Relaxed structures from a DFT study of the reaction Te (adatom) + P (top layer) → Te (top layer) + P (adatom) (incorporation of an adatom) on clean InP(110)

They can include metastable forms and reference structures, such as a clean host or a free molecule. Learned potentials proposed many of the starting structures, and made any amorphous part.

A slab (H12In30P30Te), relaxed in r2SCAN+rVV10 with the first 24 atoms held:
73
Lattice="12.4857 0 0 0 11.7716 0 0 0 25" pbc="T T F"
H 0 1.01 6
H 4.162 1.01 6
H 8.324 1.01 6
H 0 6.896 6
H 4.162 6.896 6
H 8.324 6.896 6
H 2.081 3.589 6.261
H 6.243 3.589 6.261
H 10.405 3.589 6.261
H 2.081 9.475 6.261
H 6.243 9.475 6.261
H 10.405 9.475 6.261
In 0 0 7.429
In 4.162 0 7.429
In 8.324 0 7.429
P 2.081 4.414 7.429
P 6.243 4.414 7.429
P 10.405 4.414 7.429
In 0 5.886 7.429
In 4.162 5.886 7.429
In 8.324 5.886 7.429
P 2.081 10.3 7.429
P 6.243 10.3 7.429
P 10.405 10.3 7.429
In 6.242 8.722 9.433
P 0.003 1.393 9.535
P 4.15 1.402 9.528
P 8.336 1.415 9.519
In 2.075 2.866 9.475
In 6.24 2.859 9.476
In 10.418 2.87 9.482
P 4.152 7.257 9.545
P 8.33 7.259 9.533
In 10.408 8.749 9.483
In 2.074 8.753 9.493
P 0 7.252 9.556
P 6.254 10.322 11.427
P 2.084 4.249 11.631
P 6.251 4.237 11.619
P 10.407 4.229 11.647
In 4.172 5.71 11.571
In 8.341 5.71 11.55
In 12.474 5.729 11.595
P 2.05 10.235 11.598
P 10.418 10.247 11.57
In 4.129 11.714 11.593
In 8.36 11.752 11.596
In 12.474 11.762 11.642
In 6.272 8.716 13.348
P 4.18 7.3 13.52
P 8.331 7.269 13.511
P 12.483 7.294 13.612
In 10.386 8.74 13.647
In 2.098 8.732 13.694
P 4.218 1.294 13.784
P 8.286 1.334 13.784
P 12.435 1.468 13.789
In 2.14 2.815 13.786
In 6.238 2.928 13.866
In 10.288 2.976 13.946
In 0.016 11.242 15.326
In 12.237 5.569 15.417
In 4.123 11.085 15.387
In 8.432 11.129 15.365
In 8.055 5.968 15.688
In 4.775 6.167 15.701
P 6.3 9.725 15.736
P 6.264 4.17 16.029
P 2.033 9.89 16.001
P 10.486 9.878 15.971
P 10.162 4.423 16.084
Te 2.234 4.484 16.113
P 6.381 7.871 16.955

A slab (H12In30P30Te), relaxed in r2SCAN+rVV10 with the first 24 atoms held:
73
Lattice="12.4857 0 0 0 11.7716 0 0 0 25" pbc="T T F"
H 0 1.01 6
H 4.162 1.01 6
H 8.324 1.01 6
H 0 6.896 6
H 4.162 6.896 6
H 8.324 6.896 6
H 2.081 3.589 6.261
H 6.243 3.589 6.261
H 10.405 3.589 6.261
H 2.081 9.475 6.261
H 6.243 9.475 6.261
H 10.405 9.475 6.261
In 0 0 7.429
In 4.162 0 7.429
In 8.324 0 7.429
P 2.081 4.414 7.429
P 6.243 4.414 7.429
P 10.405 4.414 7.429
In 0 5.886 7.429
In 4.162 5.886 7.429
In 8.324 5.886 7.429
P 2.081 10.3 7.429
P 6.243 10.3 7.429
P 10.405 10.3 7.429
In 2.081 8.727 9.44
P 4.178 1.409 9.523
P 8.324 1.395 9.536
P 12.469 1.409 9.522
In 2.081 2.849 9.464
In 6.256 2.873 9.483
In 10.391 2.873 9.483
P 4.17 7.261 9.539
P 12.478 7.261 9.539
In 6.259 8.748 9.485
In 10.388 8.748 9.485
P 8.324 7.239 9.56
P 2.081 10.337 11.432
In 4.195 5.697 11.549
In 12.452 5.697 11.548
P 2.081 4.247 11.603
In 8.324 5.732 11.616
P 6.294 10.243 11.577
P 10.353 10.243 11.577
In 4.226 11.715 11.579
In 12.422 11.715 11.579
In 8.324 0.043 11.676
P 6.252 4.223 11.653
P 10.396 4.223 11.653
In 2.08 8.707 13.334
P 0.003 7.294 13.482
P 4.158 7.294 13.481
In 6.253 8.72 13.646
In 10.394 8.72 13.647
In 2.081 2.708 13.661
P 8.324 7.258 13.65
P 4.194 1.285 13.779
P 12.453 1.285 13.779
P 8.324 1.532 13.834
In 6.159 3.018 13.983
In 10.488 3.017 13.984
In 8.324 11.264 15.321
In 4.239 11.069 15.37
In 12.408 11.069 15.37
In 8.324 5.494 15.489
In 0.202 6.14 15.735
In 3.961 6.138 15.733
P 2.081 9.684 15.736
P 6.321 9.868 15.969
P 10.327 9.868 15.97
Te 2.081 4.001 16.128
P 6.064 4.53 16.074
P 10.584 4.53 16.075
P 2.081 7.786 16.918

A slab (H12In30P30Te), relaxed in r2SCAN+rVV10 with the first 24 atoms held:
73
Lattice="12.4857 0 0 0 11.7716 0 0 0 25" pbc="T T F"
H 0 1.01 6
H 4.162 1.01 6
H 8.324 1.01 6
H 0 6.896 6
H 4.162 6.896 6
H 8.324 6.896 6
H 2.081 3.589 6.261
H 6.243 3.589 6.261
H 10.405 3.589 6.261
H 2.081 9.475 6.261
H 6.243 9.475 6.261
H 10.405 9.475 6.261
In 0 0 7.429
In 4.162 0 7.429
In 8.324 0 7.429
P 2.081 4.414 7.429
P 6.243 4.414 7.429
P 10.405 4.414 7.429
In 0 5.886 7.429
In 4.162 5.886 7.429
In 8.324 5.886 7.429
P 2.081 10.3 7.429
P 6.243 10.3 7.429
P 10.405 10.3 7.429
P 4.167 1.396 9.527
P 8.323 1.394 9.535
P 12.484 1.395 9.527
In 2.082 2.863 9.482
In 6.247 2.873 9.485
In 10.402 2.869 9.483
P -0.001 7.277 9.533
P 4.165 7.275 9.533
P 8.323 7.263 9.535
In 2.083 8.747 9.475
In 6.252 8.747 9.475
In 10.395 8.745 9.475
In 4.192 11.645 11.545
In 12.459 11.645 11.544
P 2.082 4.341 11.593
P 6.251 4.304 11.606
P 10.397 4.302 11.603
In 4.19 5.795 11.589
In 8.326 5.794 11.596
In 12.456 5.793 11.584
P 2.083 10.203 11.573
P 6.275 10.186 11.584
P 10.376 10.184 11.586
In 8.327 11.724 11.616
P 4.202 1.362 13.611
P 12.447 1.362 13.612
In 2.082 2.755 13.586
P 0.013 7.28 13.641
P 4.149 7.282 13.645
P 8.325 1.461 13.711
P 8.324 7.277 13.684
In 2.08 8.773 13.723
In 6.24 8.756 13.737
In 10.407 8.753 13.738
In 6.211 2.935 13.802
In 10.437 2.933 13.799
In 0.006 11.282 15.318
In 4.16 11.281 15.315
In 8.327 11.29 15.316
In 8.327 5.412 15.387
In 4.175 5.734 15.654
In 12.481 5.734 15.651
P 6.185 4.224 16.026
P 10.467 4.225 16.024
P 2.083 10.032 15.963
P 6.244 10.038 15.96
P 10.407 10.038 15.961
Te 2.087 3.244 16.369
P 2.083 5.658 17.111

A slab (H12In30P30Te), relaxed in r2SCAN+rVV10 with the first 24 atoms held:
73
Lattice="12.4857 0 0 0 11.7716 0 0 0 25" pbc="T T F"
H 0 1.01 6
H 4.162 1.01 6
H 8.324 1.01 6
H 0 6.896 6
H 4.162 6.896 6
H 8.324 6.896 6
H 2.081 3.589 6.261
H 6.243 3.589 6.261
H 10.405 3.589 6.261
H 2.081 9.475 6.261
H 6.243 9.475 6.261
H 10.405 9.475 6.261
In 0 0 7.429
In 4.162 0 7.429
In 8.324 0 7.429
P 2.081 4.414 7.429
P 6.243 4.414 7.429
P 10.405 4.414 7.429
In 0 5.886 7.429
In 4.162 5.886 7.429
In 8.324 5.886 7.429
P 2.081 10.3 7.429
P 6.243 10.3 7.429
P 10.405 10.3 7.429
P 0.001 1.375 9.549
P 4.154 1.382 9.539
P 8.328 1.39 9.528
In 6.241 2.847 9.461
In 2.076 2.86 9.48
In 10.411 2.861 9.481
P 0.004 7.278 9.536
P 4.155 7.284 9.526
P 8.329 7.289 9.519
In 2.08 8.763 9.491
In 6.241 8.753 9.478
In 10.409 8.754 9.475
P 6.255 4.341 11.528
P 2.077 4.318 11.597
P 10.403 4.304 11.597
In 4.166 5.788 11.564
In 8.338 5.804 11.562
In 12.472 5.788 11.583
P 2.084 10.174 11.632
P 6.244 10.187 11.592
P 10.395 10.185 11.592
In 4.166 11.673 11.599
In 8.321 11.679 11.577
In 12.481 11.666 11.612
P 8.291 1.41 13.636
P 4.24 1.431 13.657
P 12.456 1.413 13.695
In 2.109 2.789 13.658
In 6.29 3.039 13.723
P 4.19 7.229 13.652
P 8.288 7.209 13.669
P 12.463 7.308 13.656
In 6.251 8.749 13.744
In 10.337 8.747 13.739
In 10.348 2.892 13.762
In 2.118 8.731 13.8
In 4.19 11.312 15.319
In 8.297 11.308 15.313
In 12.477 11.252 15.32
In 12.169 5.52 15.365
In 4.463 5.676 15.61
In 8.236 5.616 15.665
P 10.246 4.119 16.027
P 6.242 10.027 15.968
P 10.376 10.036 15.954
P 2.102 10.064 15.983
P 6.051 3.642 16.173
Te 2.058 4.24 16.155
P 6.338 5.653 17.265

A slab (H12In30P30Te), relaxed in r2SCAN+rVV10 with the first 24 atoms held:
73
Lattice="12.4857 0 0 0 11.7716 0 0 0 25" pbc="T T F"
H 0 1.01 6
H 4.162 1.01 6
H 8.324 1.01 6
H 0 6.896 6
H 4.162 6.896 6
H 8.324 6.896 6
H 2.081 3.589 6.261
H 6.243 3.589 6.261
H 10.405 3.589 6.261
H 2.081 9.475 6.261
H 6.243 9.475 6.261
H 10.405 9.475 6.261
In 0 0 7.429
In 4.162 0 7.429
In 8.324 0 7.429
P 2.081 4.414 7.429
P 6.243 4.414 7.429
P 10.405 4.414 7.429
In 0 5.886 7.429
In 4.162 5.886 7.429
In 8.324 5.886 7.429
P 2.081 10.3 7.429
P 6.243 10.3 7.429
P 10.405 10.3 7.429
P 4.169 1.403 9.524
P 8.324 1.39 9.54
P 12.479 1.403 9.524
In 2.081 2.862 9.473
In 6.25 2.87 9.48
In 10.398 2.87 9.48
P 4.169 7.272 9.531
P 8.324 7.257 9.546
P 12.479 7.272 9.531
In 2.081 8.734 9.465
In 6.253 8.75 9.485
In 10.394 8.75 9.485
P 2.081 10.242 11.518
P 2.081 4.313 11.593
P 6.249 4.283 11.62
P 10.399 4.282 11.62
In 4.182 5.782 11.576
In 8.324 5.795 11.618
In 12.465 5.782 11.576
P 6.258 10.193 11.593
P 10.39 10.193 11.594
In 4.19 11.676 11.56
In 8.325 11.691 11.605
In 12.458 11.675 11.56
In 2.08 2.704 13.591
P 0.041 7.368 13.586
P 4.121 7.367 13.586
P 0.001 1.275 13.695
P 4.161 1.276 13.695
P 8.324 1.365 13.726
P 8.323 7.327 13.683
In 2.081 8.986 13.739
In 6.213 2.81 13.755
In 10.435 2.809 13.757
In 6.221 8.823 13.787
In 10.426 8.823 13.789
In 8.325 5.403 15.291
In 4.386 5.581 15.268
In 12.264 5.581 15.268
In 8.323 11.251 15.436
In 0.08 11.405 15.686
In 4.082 11.409 15.687
P 6.265 4.142 15.979
P 10.384 4.143 15.979
P 6.198 10.039 16.035
P 10.447 10.04 16.036
Te 2.082 4.176 16.089
P 2.076 9.518 16.203
P 2.082 11.568 17.204

A slab (H12In30P30Te), relaxed in r2SCAN+rVV10 with the first 24 atoms held:
73
Lattice="12.4857 0 0 0 11.7716 0 0 0 25" pbc="T T F"
H 0 1.01 6
H 4.162 1.01 6
H 8.324 1.01 6
H 0 6.896 6
H 4.162 6.896 6
H 8.324 6.896 6
H 2.081 3.589 6.261
H 6.243 3.589 6.261
H 10.405 3.589 6.261
H 2.081 9.475 6.261
H 6.243 9.475 6.261
H 10.405 9.475 6.261
In 0 0 7.429
In 4.162 0 7.429
In 8.324 0 7.429
P 2.081 4.414 7.429
P 6.243 4.414 7.429
P 10.405 4.414 7.429
In 0 5.886 7.429
In 4.162 5.886 7.429
In 8.324 5.886 7.429
P 2.081 10.3 7.429
P 6.243 10.3 7.429
P 10.405 10.3 7.429
P 0 1.394 9.528
P 4.162 1.423 9.521
P 8.321 1.403 9.521
In 2.07 2.873 9.476
In 6.251 2.882 9.488
In 10.405 2.874 9.463
P 4.164 7.259 9.535
In 2.079 8.725 9.467
In 6.25 8.727 9.463
In 10.401 8.724 9.464
P 8.326 7.245 9.56
P 12.483 7.246 9.566
P 6.201 10.21 11.542
P 10.388 10.217 11.545
In 0.03 11.615 11.525
In 8.285 11.658 11.54
P 10.395 4.234 11.604
P 2.072 4.327 11.598
P 6.26 4.306 11.622
In 4.18 5.779 11.588
P 2.136 10.199 11.555
In 4.17 11.743 11.583
In 8.354 5.776 11.659
In 12.436 5.758 11.657
In 10.419 2.552 13.615
P 4.16 7.317 13.638
P 0.001 7.394 13.619
P 0.075 1.244 13.658
P 8.248 1.289 13.673
P 4.205 1.436 13.71
In 2.064 2.818 13.652
P 8.293 7.363 13.652
In 2.089 8.819 13.724
In 6.234 8.822 13.696
In 10.375 8.82 13.699
In 6.304 2.954 13.817
P 10.386 4.576 14.988
In 4.162 11.284 15.338
In 4.384 5.542 15.373
In 0.015 11.177 15.374
In 8.3 11.202 15.366
In 8.288 5.831 15.666
In 12.252 6.157 15.786
P 2.122 9.987 16.01
P 6.202 9.985 15.99
P 10.396 9.982 15.998
P 6.345 4.217 16.061
Te 1.973 4.294 16.113
P 10.329 5.247 17.162

A slab (H12In30P30Te), relaxed in r2SCAN+rVV10 with the first 24 atoms held:
73
Lattice="12.4857 0 0 0 11.7716 0 0 0 25" pbc="T T F"
H 0 1.01 6
H 4.162 1.01 6
H 8.324 1.01 6
H 0 6.896 6
H 4.162 6.896 6
H 8.324 6.896 6
H 2.081 3.589 6.261
H 6.243 3.589 6.261
H 10.405 3.589 6.261
H 2.081 9.475 6.261
H 6.243 9.475 6.261
H 10.405 9.475 6.261
In 0 0 7.429
In 4.162 0 7.429
In 8.324 0 7.429
P 2.081 4.414 7.429
P 6.243 4.414 7.429
P 10.405 4.414 7.429
In 0 5.886 7.429
In 4.162 5.886 7.429
In 8.324 5.886 7.429
P 2.081 10.3 7.429
P 6.243 10.3 7.429
P 10.405 10.3 7.429
In 6.241 2.84 9.435
P 4.153 1.374 9.539
P 8.332 1.381 9.533
In 2.069 2.858 9.48
In 10.417 2.864 9.488
P 0.001 7.283 9.53
P 4.149 7.295 9.522
P 8.338 7.288 9.525
In 6.247 8.742 9.473
In 2.071 8.761 9.488
In 10.412 8.756 9.481
P 0 1.356 9.567
P 6.248 4.431 11.441
In 4.152 11.575 11.544
In 8.342 11.6 11.545
P 2.05 4.375 11.578
P 10.431 4.354 11.592
In 4.136 5.846 11.59
In 8.365 5.85 11.602
In 12.471 5.9 11.644
P 6.253 10.125 11.608
P 10.398 10.114 11.639
In 12.477 11.605 11.619
P 2.077 10.11 11.657
In 6.251 2.785 13.332
P 4.187 1.355 13.519
P 8.325 1.371 13.523
In 2.081 2.713 13.509
P 12.464 1.344 13.678
In 10.396 2.814 13.652
P 4.187 7.233 13.759
P 8.299 7.2 13.79
P 12.481 7.45 13.752
In 6.256 8.804 13.849
In 2.183 8.9 13.994
In 10.287 8.896 13.959
In 12.227 5.524 15.283
In 8.375 5.217 15.371
In 4.365 5.315 15.373
In 12.481 11.302 15.501
In 4.485 0.048 15.7
In 8.003 0.044 15.685
P 6.302 3.722 15.755
P 10.436 3.977 15.996
P 6.243 10.015 16.021
Te 2.007 4.033 16.125
P 2.258 10.368 16.076
P 10.222 10.353 16.055
P 6.239 1.863 16.921

A slab (H12In30P30Te), relaxed in r2SCAN+rVV10 with the first 24 atoms held:
73
Lattice="12.4857 0 0 0 11.7716 0 0 0 25" pbc="T T F"
H 0 1.01 6
H 4.162 1.01 6
H 8.324 1.01 6
H 0 6.896 6
H 4.162 6.896 6
H 8.324 6.896 6
H 2.081 3.589 6.261
H 6.243 3.589 6.261
H 10.405 3.589 6.261
H 2.081 9.475 6.261
H 6.243 9.475 6.261
H 10.405 9.475 6.261
In 0 0 7.429
In 4.162 0 7.429
In 8.324 0 7.429
P 2.081 4.414 7.429
P 6.243 4.414 7.429
P 10.405 4.414 7.429
In 0 5.886 7.429
In 4.162 5.886 7.429
In 8.324 5.886 7.429
P 2.081 10.3 7.429
P 6.243 10.3 7.429
P 10.405 10.3 7.429
In 2.072 2.837 9.447
In 6.238 8.739 9.442
P 4.16 1.386 9.548
P 8.35 1.4 9.532
P 12.483 1.376 9.537
In 6.257 2.846 9.478
In 10.419 2.879 9.487
P 4.161 7.271 9.512
P 8.313 7.264 9.548
P 12.475 7.289 9.532
In 2.083 8.762 9.515
In 10.389 8.763 9.49
P 2.06 4.319 11.528
In 4.203 5.672 11.471
P 6.259 10.291 11.462
P 6.266 4.201 11.65
P 10.385 4.306 11.618
In 8.301 5.778 11.607
In 12.47 5.801 11.576
P 10.407 10.228 11.59
In 0.013 11.701 11.62
In 4.129 11.694 11.629
In 8.344 11.741 11.619
P 2.077 10.177 11.67
P 4.229 7.254 13.391
In 6.232 8.78 13.479
In 2.07 2.867 13.615
P 0.086 7.343 13.63
P 12.43 1.46 13.672
P 8.352 7.325 13.664
In 10.469 8.787 13.721
P 4.065 1.314 13.793
P 8.251 1.291 13.818
In 10.314 2.836 13.757
In 6.171 2.837 13.898
In 2.246 8.75 13.885
In 8.353 5.424 15.327
In 12.321 5.529 15.307
In 8.409 11.036 15.435
In 0.266 11.326 15.364
In 3.233 11.348 15.513
In 4.679 6.129 15.574
P 5.947 10.167 15.622
P 10.396 4.145 15.991
P 6.28 4.239 16.038
P 10.631 9.994 15.976
Te 2.274 4.417 16.058
P 3.099 9.065 16.539
P 5.126 8.481 16.88
